DFT results

(101) face of alpha-cristobalite SiO₂ carrying 4.9 hydroxyls per square nanometre as single silanols, C atom (in C2H6GaO3; bonded to 3 H and Ga) of the adsorbed product of the step O-GaMe2* + O3 → O-GaMe(OOOMe)* (earlier: GaMe3 binds at O-H and loses Me as CH4), coverage 0.61 × 10¹⁴ cm⁻²; r2SCAN ΔSCF on r2SCAN+rVV10 geometries (remark: not checked against measurements; the product may have lower forms); C 1s XPS chemical shift vs. gas-phase Ga(CH3)3 (C bonded to 3 H and Ga): 0.24 eV; initial-state contribution to the C 1s core-level shift relative to C bonded to 3 H and Ga in gaseous GaMe3: 0.81 eV; final-state (screening) contribution to the C 1s core-level shift relative to C bonded to 3 H and Ga in gaseous GaMe3: -0.57 eV